crystal & space group & case & functional & remark & result \\
\hline
Hf₂Sn₂S₅Se₃ & P3m1, #156 & I-on-S substitution (site 4 of 5), 1 in 15 & r2SCAN+D3(BJ) & - & lattice constant a 3.717 Å; lattice constant c 24.62 Å; mean distance from the doped site to its 3 nearest neighbours 3.031 Å; change in volume per atom 3.226 % \\
Sr2MnS2F2 & P-4m2 & neutral Sr vacancy, 28-atom cell & GGA-PBEsol & - & mean outward shift of the defect site's first shell of neighbours 0.232 Å; largest shift of a host atom 0.235 Å \\
Al5Si & P-62m & (10-10) surface, 16.9 Å film & r²SCAN & - & work function 4.15 eV \\
TaCo₆Al & P-6m2, #187 & neutral Ta antisite on the Co site (site 2 of 2), 24-atom cell, from the pure elements & HSE & doubtful: it includes the strain energy of another functional's geometry & defect formation energy 1.38 eV \\
SrGeN₂(001) slab & P2₁/c, #14 & 13.1 Å film & GGA-PBEsol & - & electron affinity 1.81 eV \\
TaRu₃ & P6₃/mmc, #194 & - & GGA-PBEsol & - & volume 14.3 Å³/atom \\
Hf₂MoFe₃ & R-3m, #166 & neutral Mo antisite on the Fe site, 24-atom cell, from the pure elements & GGA-PBEsol & not the ground state & defect formation energy 0.73 eV \\
rhombohedral BN & - & neutral He interstitial, 50-atom cell, B-rich & rVV10 & - & defect formation energy 1.04 eV \\
Rb2LiCoCl6 & P-3m1 & (11-20) surface, 10.3 Å film & r2SCAN+rVV10 & - & electron affinity 5.17 eV \\
Pt₂BiSbSe₂ & Pm, #6 & - & PET-MAD-S 1.6 (machine-learned potential) & - & volume 23.4 Å³/atom \\
Ta₅W₂ & R-3m, #166 & - & GGA-PBEsol & - & elastic constant C33 379.9 GPa; elastic constant C44 77.48 GPa; Poisson's ratio (Hill average) 0.346; longitudinal speed of sound in a polycrystal 4.406 km/s; transverse speed of sound in a polycrystal 2.140 km/s; elastic Debye temperature 278.5 K \\
Ba₂PN₃ & P-1, #2 & - & GGA-PBEsol & - & shear modulus (Hill average) 33.96 GPa; Young's modulus (Hill average) 89.61 GPa; Poisson's ratio (Hill average) 0.319; longitudinal speed of sound in a polycrystal 4.720 km/s; transverse speed of sound in a polycrystal 2.431 km/s \\
Sr₄GaBi & C2/c, #15 & Ge-on-Bi substitution, 1 in 4 & MGGAC & - & density of states within about 0.4 eV of the Fermi level 0.562 states/eV per atom \\
Co₂NiCu & P3m1, #156 & neutral Ni antisite on the Cu site, 36-atom cell & GGA-PBEsol & - & mean outward shift of the defect site's first shell of neighbours -0.009 Å; largest shift of a host atom 0.017 Å \\
KRb₃Cl₈F₄ & I4/mmm, #139 & - & GGA-PBEsol & - & energy of mixing from RbCl2F and KCl2F in the P4/mmm structure 1.032 meV/atom \\
YZn₂O₆ & P-31m, #162 & - & GGA-PBEsol & - & volume 11.8 Å³/atom \\
PbCdSnS3 & P3m1 & (11-20) surface, 4.0 Å film & PBEsol+D3 & - & electron affinity 3.27 eV \\
AgAlSeS & I2₁2₁2₁, #24 & - & PET-OMat-S (machine-learned potential) & doubtful: the cell and its end members may not have kept one structure & energy of mixing from AgAlS2 and AgAlSe2 in the I-42d structure 5.194 meV/atom \\
HfZr₃N₄(110) slab & P4/mmm, #123 & 11.4 Å film & r²SCAN & - & mean distance to the nearest neighbour 2.226 Å; distance between the film's outermost nuclei 9.380 Å; shortest distance between two atoms 2.139 Å \\
Sc₈C₃NS₃ & R-3m, #166 & Y-on-Sc substitution (6-fold site), 1 in 16 & r2SCAN+SOC & doubtful: it includes the strain energy of another functional's geometry & substitution energy 0.58 eV \\
Ti₆In₂N(10-10) slab & P-3m1, #164 & 5.1 Å film & GGA-PBEsol & - & calculated band gap 0.00 eV \\
Ge3Si2C & I-4m2 & neutral Ge vacancy (next to 4 Si), 54-atom cell & rMS-RPBEl & - & density of states within about 0.4 eV of the Fermi level 0.101 states/eV per atom \\
Cs₄RhO₄(100) slab & I4/m, #87 & 8.6 Å film & GGA-PBEsol & not the ground state & ionization energy 1.84 eV \\
V₂MoFe & Fm-3m, #225 & Ru-on-Fe substitution, 1 in 8 & optB86b-vdW & doubtful: it includes the strain energy of another functional's geometry & substitution energy -0.31 eV \\
SnPb₃ & I-42d, #122 & - & GGA-PBEsol & - & energy of formation 0.09 eV/atom \\
WAl₅ & P6₃22, #182 & Li-on-W substitution, 1 in 8 & PET-OMat-S (machine-learned potential) & - & substitution energy 1.51 eV \\
Sn4S3Se2Te3 & P3m1 & neutral S-on-Sn antisite (site 1 of 4), 36-atom cell & OFR2 & - & density of states within about 0.4 eV of the Fermi level 0.208 states/eV per atom \\
PtAuCuIn(100) slab & I-4m2, #119 & 6.0 Å film & HSE & - & calculated band gap 0.00 eV \\
YCu₄Zn₂ & I4/mmm, #139 & - & PET-MAD-S 1.6 (machine-learned potential) & - & shear modulus (Hill average) 40.52 GPa; Young's modulus (Hill average) 107.1 GPa; elastic constant C11 160.0 GPa; elastic constant C12 92.68 GPa; elastic constant C13 53.50 GPa; elastic constant C33 183.3 GPa \\
GaAlAsSb(100) slab & Pmm2, #25 & 10.5 Å film & HSE & - & calculated smallest direct gap 1.406 eV \\
Ni₂MnGa(100) slab & I4/mmm, #139 & 3.7 Å film & MS0 & - & density of states within about 0.2 eV of the Fermi level 0.593 states/eV per atom; spin polarisation near the Fermi level -8.67 %; largest spin moment on one atom 4.143 μB \\
Ru₂Rh₂Co₅ & Imm2, #44 & - & GGA-PBEsol & - & density of states within about 0.4 eV of the Fermi level 1.459 states/eV per atom; spin polarisation near the Fermi level -10.42 %; largest spin moment on one atom 1.195 μB; energy of mixing from Rh4Co5 and Ru4Co5 in the I4/mmm structure 8.348 meV/atom \\